DFT results

r2SCAN+rVV10 predicts that Au(110) [Fm$\bar{3}$m]/LiTa$_3$O$_8$(110) [C2/c] has a shortest distance across of 2.37 Å and an interface dipole of 1.21 eV.
r2SCAN+rVV10 gives LaZn$_5$(0001) [P6/mmm]/FeBO$_3$(0001) [R$\bar{3}$c] a shortest distance across of 1.99 Å and an interface dipole of -1.50 eV.
r2SCAN+rVV10 gives HfRu(110) [Pm$\bar{3}$m]/AlSb(110) [F$\bar{4}$3m] a shortest distance across of 2.44 Å and an interface dipole of 0.20 eV.
r2SCAN+rVV10 gives Ni(100) [Fm$\bar{3}$m]/GeAsSe(001) [Pnna] a shortest distance across of 2.27 Å and an interface dipole of -0.08 eV.
r2SCAN+rVV10 predicts that MoO$_2$(001) [P4$_2$/mnm]/GeS(001) [Pnma] has a shortest distance across of 1.86 Å and an interface dipole of -0.10 eV.
r2SCAN+rVV10 gives Pr(0001) [P6$_3$/mmc]/BP(111)B [F$\bar{4}$3m] a shortest distance across of 2.95 Å and an interface dipole of -1.59 eV.
r2SCAN+rVV10 predicts that F-43m CdS(100) on Fd-3m Si(100) has a shortest distance across of 2.15 Å and an interface dipole of 1.30 eV.
r2SCAN+rVV10 predicts that MoO$_2$(100) [P4$_2$/mnm]/RuAl$_2$(101) [Fddd] has a shortest distance across of 1.82 Å and an interface dipole of 1.64 eV.
r2SCAN+rVV10 gives LaPd$_3$(100) [Pm$\bar{3}$m]/CaO(100) [Fm$\bar{3}$m] a shortest distance across of 2.26 Å and an interface dipole of 2.15 eV.
r2SCAN+rVV10 gives HfSi(001) [Pnma]/GeSe(100) [Pnma] a shortest distance across of 2.44 Å and an interface dipole of 0.01 eV.
r2SCAN+rVV10 predicts that Fd-3m LaRu2(110) on Fdd2 Au2O3(010) has a shortest distance across of 1.97 Å and an interface dipole of -3.29 eV.
r2SCAN+rVV10 predicts that Pm-3m TaIr3(110) on Ia-3 Pr2O3(110) has a shortest distance across of 1.91 Å and an interface dipole of 2.36 eV.
r2SCAN+rVV10 gives P42/n Hf3Ge(100) on P63mc ZnO(11-20) a shortest distance across of 1.95 Å and an interface dipole of -1.01 eV.
r2SCAN+rVV10 gives V(110) [Im$\bar{3}$m]/AlInAs$_2$(100) [P$\bar{4}$m2] [zincblende (110)] a shortest distance across of 2.49 Å and an interface dipole of 0.72 eV.
r2SCAN+rVV10 predicts that P63/mmc Zr(0001) on P-62m CaP(10-10) has a shortest distance across of 2.64 Å and an interface dipole of 1.90 eV.
r2SCAN+rVV10 predicts that MoO$_2$(101) [P4$_2$/mnm]/Na$_3$P(0001) [P6$_3$/mmc] has a shortest distance across of 2.18 Å and an interface dipole of 1.84 eV.
r2SCAN+rVV10 gives Ag(111) [Fm$\bar{3}$m]/Ba$_3$SiO$_5$(112) [I4/mcm] a shortest distance across of 2.38 Å and an interface dipole of 1.98 eV.
r2SCAN+rVV10 gives Fm-3m LaH2(110) on F-43m CdTe(110) a shortest distance across of 2.16 Å and an interface dipole of -2.67 eV.
r2SCAN+rVV10 gives La$_{10}$Si$_8$O$_3$(10$\bar{1}$0) [P6/mmm]/GeSe(100) [Pnma] a shortest distance across of 2.47 Å and an interface dipole of -1.11 eV.
r2SCAN+rVV10 gives P-6m2 WN(10-10) on I4/mmm SnF4(001) a shortest distance across of 2.37 Å and an interface dipole of -1.99 eV.
r2SCAN+rVV10 gives AlInAs$_2$(112) [P$\bar{4}$m2] [zincblende (110)]/Y$_3$Al$_5$O$_{12}$(110) [Ia$\bar{3}$d] a shortest distance across of 1.79 Å.
r2SCAN+rVV10 predicts that TiAl$_3$(001) [I4/mmm]/B$_4$C(010) [Cm] has a shortest distance across of 1.98 Å.
r2SCAN+rVV10 gives Ba$_3$SnO(110) [Pm$\bar{3}$m]/Sc$_2$Se$_3$(001) [Fddd] a shortest distance across of 1.91 Å and an interface dipole of -2.68 eV.
r2SCAN+rVV10 gives Ti$_5$Al$_2$C$_3$(0001) [R$\bar{3}$m]/SnTe(111) [Fm$\bar{3}$m] a shortest distance across of 2.69 Å and an interface dipole of 1.11 eV.